magnesium oxide (No. 225), O primary knock-on atom (PKA), one 24.8 eV recoil event along [-0.24 -0.73 1] in a 184-atom cell at 0 K, 6-fold coordinated by Mg, launched 37° from the vector to a bonded neighbour, initial line of flight passing 0.7 Å from the O atom 2.9 Å ahead by HSE06 on r²SCAN geometries (remark: not checked against measurements) => stored energy of the relaxed damage 9.60 eV
HfO2, recoiling Hf atom, monoclinic baddeleyite structure, axes a < b < c, β = 99°, bonded to 7 O, 192-atom cell at 0 K, kicked about 3° off [100], 33° from pointing at a bonded neighbour, on a line that passes 1.1 Å from the O atom 1.7 Å ahead by r²SCAN molecular dynamics (remark: not checked against measurements) => stored defect energy after relaxation (14.3 eV PKA) 2.84 eV
AlN (P63mc), recoiling N atom, wurtzite structure, bonded to 4 Al, 192-atom cell at 0 K, kicked along [0.45 -1 0.55 0.56], 32° from pointing at a bonded neighbour, on a line that passes 1.0 Å from the Al atom 1.6 Å ahead, one trajectory after a recoil of 22.6 eV by PBEsol on r²SCAN geometries (remark: not checked against measurements) => stored energy of the relaxed damage 8.74 eV
silicon carbide (No. 186), Si primary knock-on atom (PKA), 4H polytype, PKA on one of the inequivalent sites with 4 C nearest neighbors, 192-atom supercell at 0 K, recoil away from a bonded neighbor about 3° off that bond axis, 69° from the closest bond direction, 69° from the c axis, impact parameter 1.6 Å with the C atom 3.2 Å ahead, single trajectory at a PKA energy of 24.8 eV by r²SCAN (remark: not checked against measurements) => stored energy of the relaxed damage 14.27 eV